Calculated properties

At the DFT (r2SCAN) level, lanarkite-type Pb2O(SeO4) shows a volume per atom of 16.6 A^3/atom.
According to DFT (r2SCAN), Ba2TaO3N [Cmc2_1] (nonmagnetic calculation) has a volume per atom of 16.3 A^3/atom.